| Formula | Space group | Case | Method | Remark | A_iso(⁷⁵As) [MHz] | b(⁷⁵As) (anisotropic hf term, A∥ = a + 2b) [MHz] |
|---|---|---|---|---|---|---|
| zinc-blende GaAs | F-43m | Pt on Ga's site, charge +1, spin 1, about Cs symmetry, nucleus: As with 1 Pt at 2.43 Å and 3 Ga at 2.46 to 2.50 Å, 2.43 Å from the atom with the most spin, mean of 2 alike | r2SCAN on HSE06 geometries | the ground state is unsure; sensitive to the k-mesh; the isotropic part lacks core polarization; in a test radical the isotropic part was over 25% off the all-electron value | 52.1 | 26.2 |